Calculated properties

Ir₃Sn₂Bi (space group P6̄2m, no. 189) was studied in r2SCAN meta-GGA, where its density equals 13.99 g/cm³, its energy above competing phases equals 89 meV/atom, its cohesive energy equals 5.12 eV/atom and its states at Fermi level equals 0.25 per eV per atom.
AlV₃O₆F₂ (space group Pmma, no. 51) was studied in r2SCAN+U (remark: the magnetic order is undecided), where its largest atomic moment equals 1.44 μB.
Pd₂WO₄ (space group C2/c, no. 15) was studied in r2SCAN meta-GGA, where its density equals 8.70 g/cm³, its cohesive energy equals 5.35 eV/atom and its states at Fermi level equals 0.157 per eV per atom.
K₄In₃AlP₄ (space group Pm, no. 6) was studied in r2SCAN meta-GGA, where its shear modulus equals 12 GPa and its Young's modulus equals 33 GPa.
BaN4 (space group Pmmn) was studied in r2SCAN meta-GGA, where its net moment equals 0.00 μB/atom.
Tm₂O₃ (thulia) (space group R3̄c, no. 167) was studied in r2SCAN meta-GGA, where its density equals 9.37 g/cm³ and its energy above competing phases equals 49 meV/atom. In experiments on Tm2O3 (cubic, Ia-3), the density is 8.77 g/cm³.
Within r2SCAN meta-GGA, TiSiO₄ (titanium orthosilicate) (space group Cmc2₁, no. 36) is found to have a shear modulus of 68 GPa and a Young's modulus of 148 GPa.
Within r2SCANh, chalcopyrite beryllium silicon nitride is found to have an energy of formation of -1.42 eV/atom.